DFT results

compound, space group, system, theory, electron work function [eV], lab value
(11-20) Ge2 Sb1 Ta1 surface, R3m, 5.5 Å film, GGA-PBEsol, 4.42, -
(001) tantalum disilicide surface, I4/mmm, 4.1 Å film, r²SCAN, 4.39, TaSi2 (P6222): work function = 4.71 eV (298 K)